Simulation summary

BaMgF4 (Cmc21) was studied in r2SCAN+rVV10, where its total magnetic moment per atom equals 0.00 Bohr magnetons per atom. Li2Mg2Ge2Te5 (P-3m1) was studied in r2SCAN+rVV10, where its calculated energy band gap equals 0.96 eV. Within HSE06+D3, NaCdP (Pnma) is found to have a total magnetic moment per atom of 0.00 Bohr magnetons per atom. Within r2SCAN, Cs2AgGeCl5 (Cm) is found to have a V/N of 31.9 Å³/atom. Within r2SCAN+rVV10, In4TeSe5 (Pm) is found to have a largest principal effective mass of holes of 2.733 m_0, a VB1–VB2 splitting at the VBM of 0.11 eV and an average in-plane hole effective mass of 1.40 m_0. K10Na9Cl19 (C2/m) was studied in r2SCAN+rVV10, where its V/N equals 26.4 Å³/atom. Within r2SCAN, ThNiPb (F-43m) is found to have a total magnetic moment per atom of 0.00 Bohr magnetons per atom. CsCl-type ScCd was studied in PBEsol, quasi-harmonic to first order, where its average linear thermal expansion coefficient at 300 K (PBEsol) equals 12.6 ×10⁻⁶ K⁻¹, its DFT-PBEsol average linear TEC in the range 300–1000 K equals 13.0 ×10⁻⁶ K⁻¹ and its GGA-PBEsol mean Grüneisen coefficient at 300 K equals 1.45. BaSrInNbO6 (F-43m) was studied in G₀W₀@r2SCAN (with r2SCAN's spin-orbit coupling added), where its smallest direct bandgap in single-shot GW (G₀W₀) with spin–orbit effects equals 5.64 eV and its lowest direct bandgap relative to the fundamental bandgap (one-shot GW with spin-orbit interaction) equals 0.05 eV. Within HSE06, KSi2P3 (C2/c) is found to have a calculated E_g^dir of 1.76 eV. Ba3Mg4Ga4 (I4/mmm) was studied in r2SCAN, where its total magnetic moment per atom equals 0.00 Bohr magnetons per atom. LuAgCd3Te5 (P3m1) was studied in r2SCAN+rVV10, where its V/N equals 33.0 Å³/atom. Within r2SCAN+rVV10, H3AsO3 (P-3) is found to have a total magnetic moment per atom of 0.00 Bohr magnetons per atom. CaSiF6 (Fm-3m) was studied in r2SCAN, where its mass density equals 2.48 g/cm³, its energy relative to the most stable decomposition products equals -60 meV atom⁻¹ and its cohesive energy E_c equals 5.27 eV per atom. Measurements on CaSiF6 (tetragonal) find a density of 2.662 g/cm³. KBaScF6 (P3m1) was studied in r2SCAN, where its total magnetic moment per atom equals 0.00 Bohr magnetons per atom. PtO2 (R-3m) was studied in r2SCAN+rVV10, where its mass density equals 10.65 g/cm³, its energy relative to the most stable decomposition products equals 77 meV atom⁻¹ and its cohesive energy E_c equals 4.53 eV per atom. Experiment gives PtO2 (P-3m1) a density of 10.2 g/cm³.